Simulation summary

Q: What does r2SCAN give for the V_N–O_N center in wurtzite aluminum nitride (P63mc) (charge 0, atom: Al with 2 N at 1.92 to 1.93 Å and 1 O at 2.10 Å, 1.8 Å from the defect)?
A: The ground-state Bader charge of Al is 1.10 e and the Bader charge difference Δq of Al (defective minus pristine crystal) is -1.30 e.

Q: What does r²SCAN+rVV10 give for the etch step (*NH)2(*O)Si(OH) + HF(g) → (*NH)2(*O)SiF + H2O(g) (HF replacing OH, with a neighbouring group of the surface as the proton's relay) on amorphous Si2N2O with 1.7 NH2, 3.4 OH and 3.4 NH per nm² (at the Si that starts bonded to O at 1.62, O at 1.66, N at 1.70 and N at 1.73 Å, whose 1.62 Å bond breaks, 1.18 nm² cell) (remark: its edge-sharing tetrahedra may be unusually reactive; one patch of a glass that a learned potential made; one site of one small amorphous model; the surface is metastable, as it has a lower form)?
A: The vibrational zero-point energy of the separated products relative to that of the separated reactants is 0.01 eV.

Task: estimate the DD-PBE0 result for O vacancy in amorphous In–Ga–Zn–O with a cation ratio In:Ga:Zn of 3:1:2 (Fermi level at the conduction band minimum, against ½O2) (remark: a learned potential made the glass; not checked against measurements).
Answer: sample-to-sample standard deviation of E_form at the most favourable site, charge state +2 0.28 eV and sample-to-sample standard deviation of E_form at the most favourable site, charge state 0 0.27 eV

Q: What does optB88-vdW//PBE0-D3(BJ) give for the gas-phase reaction AlH2(Me-amd) → AlH(CH3NC(CH2)NCH3) + H2 (Me-amd: N,N'-dimethylacetamidinate) (remark: the same calculation in ωB97M-V missed its lab check)?
A: The enthalpy of reaction at 298 K is 143.7 kJ mol⁻¹.